DFT results

- Nb1 O8 Zr3 in Pmm2: r2SCAN meta-GGA computed Eg 0.00 eV
- ordered Hg0.5Zn0.5S in P3m1, ε_biax = +0.5% in the (10-10) plane: TASK computed Eg 1.64 eV
- h-scandium nitride, -2% uniaxial deformation along [0001]: DFT (PBEsol) computed Eg 0.28 eV [measured: unstrained ScN (Fm-3m): band gap = 0.9 eV]
- WO3 in Pm-3m, -1% uniaxial strain along [110]: vdW-DF-C09 computed Eg 0.43 eV [measured: WO3 (P21/c): band gap = 2.6 eV (n-type)]
- PtSeTe in P3m1, at 3 GPa: LAK computed Eg 0.00 eV
- rutile SnO2 in P42/mnm, started as rutile: rSCAN computed Eg 1.59 eV [measured: band gap = 3.5 eV (rutile)]
- natrite (sodium carbonate): HSE06@PBE computed Eg 5.67 eV
- Na1 Nb1 Se2 in P63/mmc: DFT (PBE) computed Eg 0.48 eV
- CuPt-ordered In0.5Ga0.5P in R3m, +1.5% uniaxial deformation along [0001]: DFT (PBEsol) computed Eg 0.59 eV [measured: unstrained In0.5Ga0.5P (CuPt-ordered, R3m): band gap = 1.85 eV (298 K, ordered alloy, smallest gap observed)]
- Al2 As6 Ga3 In1 in P3m1: r2SCAN+rVV10 computed Eg 0.72 eV
- germanium difluoride in Pnma: PBE0@PBE computed Eg 6.00 eV
- Al2 N4 Sc1 Y1 in C2: r2SCAN meta-GGA computed Eg 1.42 eV